[GGA-PBEsol] NiAs-type SnCu (space group P63/mmc): cell length a = 4.115 angstrom, lattice parameter c = 4.991 angstrom, theoretical density = 8.270 g/cc, mean distance to the closest neighbouring atom = 2.590 angstrom, smallest interatomic separation = 2.496 angstrom [measured: a = 4.198, c = 5.096 Å (NiAs type)]